TlMn4S8 [R-3m] by r2SCAN -> cell volume per atom 24 Å3/atom
Hf3Cu2Ge3 [Cmcm] by r²SCAN+rVV10 -> cell volume per atom 16 Å3/atom
Ti(CO3)2 [P21/c] by r²SCAN+rVV10 -> cell volume per atom 11 Å3/atom
Nb10Ge6S [P-31m] by r2SCAN -> cell volume per atom 16 Å3/atom
orthorhombic SrCuO2 by r²SCAN+U -> cell volume per atom 14 Å3/atom
La4ReSi5O18 [P1] by r2SCAN -> cell volume per atom 15 Å3/atom
NdMg2Ag [Fm-3m] by r2SCAN -> cell volume per atom 23 Å3/atom
Y3Sb [P42/n] by r2SCAN -> cell volume per atom 30 Å3/atom